According to PBEsol, Si replacing O (Si(O)) (4-fold site) in M'-TaGdO4 (1/16 substitution) has a total spin magnetic moment of the cell of 28 μB and a largest single-site spin moment (m_max) of 6.864 μB. At the HSE06 level, the (110) facet of PtCoLa2Ge4 [Amm2] (film thickness 4.6 Å) shows a theoretical energy gap of 0.00 eV. According to r2SCAN, the (001) surface of Ta2WO6 [P42/mnm] (4.2 Å film) has a mean nearest-neighbour (NN) spacing of 1.967 Å, a geometric slab thickness excluding atomic radii of 2.590 Å and a shortest interatomic distance d_min of 1.946 Å. At the HSE06 level, a (100) film of Sr2In2O5 (about 14 Å thick (on the ordered crystal's own axes), with Ba for the outermost Sr) shows a theoretical energy gap of 2.66 eV. According to r2SCAN, Li replacing Ni (Li(Ni)) in Sn2CuNi [Pmma] (1/8 substitution) has a substitution energy of 0.12 eV. According to PBEsol, Ag2FeLa5 [Pbam] has a lattice parameter along the a axis of 9.054 Å, a lattice constant b of 12.17 Å, a lattice parameter c of 4.090 Å, a ρ of 7.121 g/cm^3, a mean nearest-neighbour (NN) spacing of 2.829 Å and a shortest interatomic distance d_min of 2.666 Å. At the r2SCAN level, BaPtO3 [C2/m] shows a theoretical energy gap of 2.14 eV. According to r2SCAN, the (110) surface of Mg2Cr2O7 [C2/m] (4.9 Å film) has a largest single-site spin moment (m_max) of 0.847 μB. At the PBEsol level, AlCuPt2 [I4/mmm] shows a ΘD (elastic) of 330.7 K. At the vdW-DF level, the (110) facet of AlYO3 [Pmc2_1] (film thickness 11.8 Å) (remark: doubtful: it includes the strain energy of another functional's geometry) shows a surface formation energy of 1.54 J/m2. At the PBEsol level, a film, in (110) orientation, of Pb3S2I2 (slab thickness of about 12 Å, surface indexed in the ordered cell) shows a theoretical energy gap of 1.65 eV. According to r²SCAN+rVV10, GeI2 [P6_3mc] has a lattice parameter along the a axis of 4.221 Å, a lattice parameter c of 13.82 Å, a ρ of 5.082 g/cm^3, a mean nearest-neighbour (NN) spacing of 3.000 Å and a mean spacing of neighbouring layers of 6.913 Å. In the lab, GeI2 (P63mc) shows c = 13.33 Å (Cd(OH)Cl type (C27)). At the r2SCAN level, Sc3NO3 [P21/m] shows a me* of 0.47 m_e. According to r²SCAN+D3(BJ), a sheet of MoVS3Se [Cm] (2 layers) has a density of states within about 0.2 eV of the Fermi energy of 0.504 states/eV per atom. According to r²SCAN+rVV10, TiWHf2Te8 [C2/m] has a ρ of 7.868 g/cm^3, a mean nearest-neighbour (NN) spacing of 2.788 Å, a lattice parameter along the a axis of 13.54 Å, a lattice constant b of 7.623 Å, a lattice parameter c of 6.581 Å and a β (conventional cell) of 90.23 deg. According to PBEsol, PdPtCa2 [Fm-3m] has a density of states within about 0.2 eV of the Fermi energy of 0.245 states/eV per atom and an avg. Fermi velocity vF of 5.363 10⁵ m/s. According to HSEsol+SOC, the (110) facet of In2IrBa [Cmcm] (film thickness 8.2 Å) has a workfunction of 3.82 eV. At the PET-MAD-S 1.6 (machine-learned potential) level, a neutral Mo-on-W antisite defect (Mo(W)) (site 2 of 2) in MoW4NbC6 [P-6m2] (48-atom simulation cell, with respect to the elemental phases) shows a formation energy E_f of 0.14 eV. According to PBEsol, ordered Fe6GaSi0.5Ge0.5 [I4/mmm] has a theoretical energy gap of 0.00 eV. According to PBEsol, a neutral Cu-site vacancy (V(Cu)) in AlCuCaBa [R3m] (28-atom simulation cell) has a density of states within about 0.4 eV of the Fermi energy of 0.951 states/eV per atom. At the HSE06 level, the (001) surface of TiVO4 [Pmma] (9.4 Å film) shows an E_vac − E_VBM of 6.15 eV. At the HSEsol level, the (100) surface of Ir2CoNi [I-4m2] (7.2 Å film) shows a density of states within about 0.2 eV of the Fermi energy of 0.450 states/eV per atom, a degree of spin polarisation around EF of -9.76 % and a largest single-site spin moment (m_max) of 2.224 μB. At the rigid-ion Morse (force field) level, the (001) facet of SnO2 [Fd-3m] (film thickness 8.9 Å) shows a surface formation energy of 1.31 J/m2. According to r2SCAN, a neutral native Ga interstitial (Ga(i)) in ordered Ga0.375Al0.625P0.125As0.875 [Pm] (32-atom simulation cell) has a max. displacement of host atoms of 0.224 Å.